First-principles data

3C-SiC [F-43m], Ni on C's site, neutral; PBEsol (partly with r2SCAN force constants) + T-matrix and Boltzmann transport (remark: the same calculation in r2SCAN missed its lab check; may not be converged in the phonon mesh; rough, as it's largely extrapolated to long waves; from a small supercell, whose images affect the defect strongly; the force constants are rough); lattice thermal conductivity at 300 K (1e21 defects/cm³): 31.2 W/(m K)
aqueous reaction of [In(OH)3-NH2]⁻, a cluster representing InN in basic solution, with OH⁻ to cleave the In-N bond, extra explicit H2O: 3, etchant: 1 mol/L, reaction type: hydrolysis; r2SCAN-D4/SMD//B3LYP-D4 (remark: this method missed its lab check; continuum solvation is poor at so high a charge; the metal has fewer neighbors than in many solids, so may react far more easily than its film; the metal may hold too few waters; ωB97M-V's barriers on metals are below measured ones); Gibbs energy barrier at 25 °C (largest rise from the reactants or any minimum reached first): 23.1 kJ/mol; log10 of the Eyring rate per bond in s⁻¹ (25 °C, 1 mol/L of etchant): 8.7
aqueous cleavage of the Ge-Si bond of Ge(OSiH3)3-SiH3 (a cluster model of SiGe under its native oxide) by HF, etchant conc. 1 M, 3 added explicit waters, 2nd alternate to the lowest path located, associative type; PBE0-D3(BJ)/SMD//B3LYP-D4 (remark: this method missed its lab check; ωB97M-V's barriers for Ge and SiGe are far above those from measured etch rates); Gibbs energy barrier at 25 °C (largest rise from the reactants or any minimum reached first): 196.9 kJ/mol
(111) facet of MgO, hydroxylated to 13.1 bridging OH per nm², adsorbed product of the step O-H* + SiMe3(NMe2) → O-SiMe3* + HNMe2, surface concentration Γ = 1.09 nm⁻²; r2SCAN on r2SCAN+rVV10 geometries (remark: the product may have lower forms); shift of the vacuum level by the adsorbate (relative to the adsorbate-free surface): 0.63 eV
unimolecular decomposition of SbCl2Br(g) to SbCl2(g) and Br(g); r2SCAN-D4//ωB97X-D3(BJ) (remark: not checked against measurements); bond dissociation energy at 0 K: 2.85 eV
a-Ga-Zn-O (cation ratio Ga:Zn = 1:2), Ga atom (bonded to 4 O; 3.42 Å from the defect) at an O vacancy holding two H (charge 0; as two H on metals; the missing O was bonded to 2 Ga and 1 Zn; nearest metals Ga at 1.8 Å, Zn at 2.0 Å, Zn at 2.5 Å, Zn at 2.6 Å and Zn at 3.5 Å); LAK on r2SCAN geometries (remark: such values missed their lab check; a learned potential made the glass; includes a lasting rearrangement of the glass); quadrupole coupling C_Q of ⁷¹Ga: 11.8 MHz
amorphous Ga-Zn oxide (Ga:Zn = 5:1), O atom (of those within 4 Å) whose 1s level changes most at interstitial H (charge -1); LAK on r2SCAN geometries (remark: such values missed their lab check; a learned potential made the glass; some sites include a lasting rearrangement of the glass; most sites probably have a lower form); size of the quadrupole coupling C_Q of ¹⁷O (mean over 8 sites): 4.74 MHz; size of the quadrupole coupling C_Q of ¹⁷O (lowest of 8 sites): 2.70 MHz; size of the quadrupole coupling C_Q of ¹⁷O (highest of 8 sites): 5.64 MHz; scatter (1σ) of the size of the quadrupole coupling C_Q of ¹⁷O (over 8 sites): 0.92 MHz; size of the quadrupole coupling C_Q of ¹⁷O (mean over the 3 sites where it's bonded to 2 Ga and 1 Zn): 4.28 MHz; size of the quadrupole coupling C_Q of ¹⁷O (mean over the 5 sites where it's bonded to 3 Ga): 5.01 MHz
Y2O3 in non-crystalline form, reaction Y-O + H2O → Y-OH + H-O of one molecule with one Y-O bond, for one 2.49 Å Y–O linkage taken as typical, its attacked Y having 5 bonds to O and its outgoing O bridging 4 Y at 102°, 114° and 115° to the linkage; r2SCAN+rVV10 (remark: a learned potential made the glass; other bonds change too; the molecule falls apart with no barrier; the attacked bond doesn't fully break); zero-point correction to the reaction energy (from the free gas and the empty glass): 0.11 eV
hydroxylated (0001) face of hexagonal-phase La2O3 in a rearranged configuration with OH, after exchanging 5.0 OH per square nanometer for fluorine, surface area of 1.20 nm² per cell; r2SCAN+rVV10 (remark: from a provisional projection); mean ICOHP of the intact back bonds to O before the modification (surface La bonded to 2 F of the added atoms): -3.08 eV; mean ICOHP of the intact back bonds to O after the modification (surface La bonded to 2 F of the added atoms): -3.11 eV
Hf5 Ni1 Sb3 [P63/mcm, no. 193], cell and coordinates from the r²SCAN meta-GGA; DFT (r2SCAN); mean Fermi velocity: 3.98 ×10⁵ m/s
rutile-type TiO2 with 2 substitutional Al on the Ti sublattice and 1 vacancy on the O sublattice per 8-formula-unit cell, (110)-oriented film constrained to the RuO2 lattice, most stable arrangement tested, Cm phase, ideal rutile frame with a ≤ b, single-domain state at fixed strain and 0 K; DFT-PBEsol (remark: the same calculation in r2SCAN+rVV10 missed its lab check; the cell is polar, so this may be a frozen ferroelectric's response; undoped rutile TiO2 comes out much too soft); lowest principal static permittivity: 27.6; middle principal static permittivity: 32.9; highest principal static permittivity: 68.2
C at the asymmetric 52.2° grain boundary (3 -4 0)/(2 -11 10) (Σ75) in bcc Mo, lowest arrangement found, 2.69 solute atoms per nm²; PBEsol + Landauer transport (remark: the same calculation in r2SCAN missed its lab check on pure metals' clean boundaries); specific resistance added to the clean boundary's: 0.064 fΩ m²; specific resistance: 0.971 fΩ m²; mean electron reflection probability (incident from the (3 -4 0) grain): 54.5 %; mean electron reflection probability (incident from the (2 -11 10) grain): 53.8 %; Landauer conductance per area: 0.5577 ×10¹⁵ S/m²
clean TiN(100), inhibitor layer of diethyl sulfide (bound by Et2S → C2H5S* + C2H5*), A = 1.78 nm² per cell; RPBE//r2SCAN+rVV10 (remark: r2SCAN+rVV10 missed its lab check on layers' densities and losses); saturation coverage (until sites run out or further molecules gain over 0.5 eV less than the first): 1.7 molecules per nm²
CH2C(O)CHCO* → CH2C(CH)O* + CO* on Ru(0001); harmonic transition-state theory on RPBE//rev-vdW-DF2; log10 of the forward rate constant in s⁻¹ (200 °C): 6.4; log10 of the forward rate constant in s⁻¹ (300 °C): 7.7; log10 of the forward rate constant in s⁻¹ (400 °C): 8.7; log10 of the backward rate constant in s⁻¹ (300 °C, per site at unit coverages): 2.4
gas-phase reaction P(NCO)3 → P(NCO)2 + NCO; a collision-limit estimate on CCSD(T)//PBE0-D3(BJ) (remark: not checked against measurements); log10 of an upper bound on the high-pressure rate constant in s⁻¹ (200 °C): -20.1; log10 of an upper bound on the high-pressure rate constant in s⁻¹ (300 °C): -13.2; log10 of an upper bound on the high-pressure rate constant in s⁻¹ (400 °C): -8.4
amorphous HfO2 with 6.7 OH per nm², reaction O-[C5H13O2Si]* + Hf(NMe2)4 → O-Hf(NMe2)3* + [C5H13O2Si]NMe2* (Hf(NMe2)4 = tetrakis(dimethylamido)hafnium) at a full inhibitor layer of trimethoxy(propyl)silane (bound by Si(nPr)(OMe)3 + H* → SiC5H13O2* + CH4O; 2.5 per nm²), less one molecule per cell,, 1.19 nm² cell, gas at 10 Pa; transition-state theory on ωB97M-V//r2SCAN+rVV10 (remark: not checked against measurements; a by-product's leaving isn't counted; from a constrained structure, not a true saddle; one patch of a glass that a learned potential made; other bonds change too; the product can fall back, so it assumes a further step that takes 1 s; the true top may be higher; with estimated vibrations); log10 of the net rate per site in s⁻¹, ignoring competing reactions (150 °C): -18.1; log10 of the net rate per site in s⁻¹, ignoring competing reactions (250 °C): -18.6; log10 of the net rate per site in s⁻¹, ignoring competing reactions (350 °C): -18.9